First-principles data

1. Cr7Nb6 [R-3m], (10-11) face, 4.2 Å thick: HSE06 electronic DOS in a window of about ±0.2 eV centered on the Fermi energy 0.794 states/eV per atom
2. ZnSnSSe [P3m1], sheet, 1L nanosheet: GLLB-SC effective mass of electrons 0.61 m_0
3. HgN2 [C2/m]: PBEsol lattice parameter along the a axis 3.405 Å, unit-cell parameter b 5.771 Å, mass per unit volume 4.948 g cm⁻³, average nearest-neighbour interatomic distance 1.851 Å, ∠(a, c) of the conventional cell 95.01 °, closest atom–atom distance 1.101 Å
4. In3Pd4Hf [I4/mmm], neutral Pd antisite on the Hf site, 32 atoms/cell: HSE06 electronic DOS in a window of about ±0.4 eV centered on the Fermi energy 0.276 states/eV per atom